Task: estimate the PBEsol result for ZrHfO4 (Pmc21).
Answer: formation enthalpy -3.4 eV atom⁻¹

Q: What does PBE+D3(BJ) give for GaS (P63mc) (on the lattice of GaSe)?
A: The calculated band gap E<sub>g</sub> is 0.9 eV.
Experimentally, unstrained GaS (hexagonal, P63/mmc) has a band gap of 2.59 eV (indirect).

Q: What does PBEsol give for K2MgHfO4 (C2/m) (+1% uniaxial strain along [001])?
A: The maximum first-shell bond length around potassium is 2.702 angstrom and the mean strain normal to the load axis is -0.206 %.

Task: estimate the PBEsol result for Au<sub>3</sub>Ag<sub>3</sub>Sn<sub>2</sub> (Pmm2, #25).
Answer: D(E) averaged from about 0.2 eV below to about 0.2 eV above E<sub>F</sub> 0.269 states/eV per atom